DFT results

[r²SCAN] monoclinic In3La2Se6Y in C2/m: volume per atom = 30.8 Å3/atom
[B3LYP] monoclinic ordered Hf0.75Zr0.25O2 in Cm (remark: doubtful: it includes the strain energy of another functional's geometry): energy difference ΔE with respect to the Pm ordered configuration = -0.120 meV atom⁻¹
[r²SCAN] hexagonal AsAuSr in P-6m2, +2.4% biaxial strain in the (0001) plane, other dimensions held: average nearest-neighbor distance = 2.894 angstrom, minimum first-shell coordination distance d_min of Sr = 3.380 angstrom, first-shell Sr bond distance (max.) = 3.447 angstrom
[N12] orthorhombic Al2Ti in Cmmm, +2.25% biaxial strain in the (100) plane, other dimensions held: theoretical band-gap energy = 0.00 eV
[HSE06] tetragonal CrNi9Ru2 in P4/mmm: magnetic moment per atom = 1.38 μB per atom
[r²SCAN] orthorhombic ordered Sn0.75Si0.25O2 in C222: enthalpy of formation = -1.95 eV atom⁻¹
[mBEEF] cubic AgAlCuMn in F-43m (remark: doubtful: it includes the strain energy of another functional's geometry): enthalpy of formation = -0.17 eV atom⁻¹
[HSE06] In3N2Sb in P31m, +2% uniaxial strain along [0001], other dimensions held: theoretical band-gap energy = 0.00 eV
[r²SCAN] monoclinic ordered Sc0.25Ga0.25In0.25Al0.25N in Pm: theoretical minimum direct band gap = 2.104 eV
[LDA] rhombohedral S8Sn3Ti in R-3m (remark: doubtful: it includes the strain energy of another functional's geometry): enthalpy of formation = -0.67 eV atom⁻¹
[TM] Ag4Sn in R-3m: density of states N(E) averaged over approximately EF ± 0.2 eV = 0.303 states/eV per atom
[PET-OMat-S (machine-learned potential)] PdCu2Cd2 in R-3m: second-order elastic constant C44 = 15.21 GPa, VRH Poisson's ratio = 0.436, polycrystalline longitudinal sound velocity = 3.547 km s⁻¹, polycrystalline transverse sound velocity = 1.196 km s⁻¹, Debye temperature derived from elastic moduli = 160.1 K
[WC] orthorhombic Al5Ir6Li in Cmmm, +1.5% uniaxial strain along [001]: density of states N(E) averaged over approximately EF ± 0.4 eV = 0.206 states/eV per atom
[PET-OMAD-S (machine-learned potential)] tetragonal Ca2SSb2Sr2 in I4/mmm: K0 = 40 GPa
[r²SCAN+D3(BJ)] monoclinic Br6C2Zn in P21/c, at 2 GPa: CBM effective mass = 0.93 mₑ
[r²SCAN+D3(BJ)] trigonal ordered LiGaSe1.75Te0.25 in P3m1: volumetric mass density = 4.644 g/cm3, average nearest-neighbor distance = 2.528 angstrom, cell parameter a = 3.783 angstrom, lattice constant c = 28.48 angstrom, average of the 4 shortest interatomic distances from the Li site = 2.557 angstrom
[LDA] Zr2Si in P-62m: theoretical band-gap energy = 0.00 eV [lab value: Zr2Si (tetragonal, I4/mcm): band gap 0 eV (metallic, no gap)]
[WC] rhombohedral Mg3SnY4 in R-3m (remark: doubtful: it includes the strain energy of another functional's geometry): enthalpy of formation = -0.31 eV atom⁻¹
[GGA-PBEsol] tetragonal HfPSc in P4/nmm: second-order elastic constant C33 = 244.1 GPa, second-order elastic constant C44 = 69.31 GPa, VRH Poisson's ratio = 0.283, polycrystalline longitudinal sound velocity = 5.088 km s⁻¹, polycrystalline transverse sound velocity = 2.800 km s⁻¹, Debye temperature derived from elastic moduli = 353.5 K
[rev-vdW-DF2] HgCdSTe in R3m, -2% biaxial strain in the (0001) plane: lowest zone-centre optic mode frequency (negative when imaginary) = 19.02 cm^-1
[EAM (force field)] tetragonal ordered Zr0.5Ti0.5Co in P4/mmm, P4/mmm order with 67% unlike pairs: polycrystalline transverse sound velocity = 2.328 km s⁻¹, Debye temperature derived from elastic moduli = 316.5 K
[LAK] cubic Pb2MnWO6 (lead manganese tungstate) in Fm-3m (remark: doubtful: it includes the strain energy of another functional's geometry): enthalpy of formation = -1.99 eV atom⁻¹
[rev-vdW-DF2] monoclinic GaInSe2Te in Cm: volume per atom = 28.0 Å3/atom
[r²SCAN] monoclinic Ge3HgPb2Te6 in C2/m: volume per atom = 29.7 Å3/atom
[HSE06] tetragonal Al5Rh2Ta in I4/mmm, at 6 GPa: second-order elastic constant C33 = 293.7 GPa, second-order elastic constant C44 = 121.3 GPa, VRH Poisson's ratio = 0.246, polycrystalline longitudinal sound velocity = 6.677 km s⁻¹, polycrystalline transverse sound velocity = 3.876 km s⁻¹, Debye temperature derived from elastic moduli = 529.5 K
[r²SCAN] trigonal CoCuNiSn2 in P3m1: density of states N(E) averaged over approximately EF ± 0.2 eV = 0.523 states/eV per atom
[LDA] monoclinic Co2Cu2Pd in C2/m, spins parallel: largest local magnetic moment (spin contribution) = 1.675 μB
[r²SCAN] monoclinic Cu2La3Zn4 in C2/m, +3.6% shear strain between [100] and [010]: average nearest-neighbor distance = 2.763 angstrom, minimum first-shell coordination distance d_min of La = 3.126 angstrom, first-shell La bond distance (max.) = 3.721 angstrom
[HSE06] trigonal ordered YPt2In0.5Ga0.5 in P-3m1: theoretical band-gap energy = 0.00 eV
[HSE06] CaCoGe in P4/nmm, at 6 GPa: density of states N(E) averaged over approximately EF ± 0.2 eV = 0.341 states/eV per atom, Hill shear modulus = 59.24 GPa, Young's modulus (Voigt–Reuss–Hill average) = 148.4 GPa, second-order elastic constant C11 = 213.2 GPa, second-order elastic constant C12 = 55.86 GPa, second-order elastic constant C13 = 62.12 GPa
[HISS] orthorhombic Ag3Au4Co2In in Amm2 (remark: not the ground state): theoretical band-gap energy = 0.00 eV
[LDA] Sn2ZnN in P63/mmc: volume per atom = 17.2 Å3/atom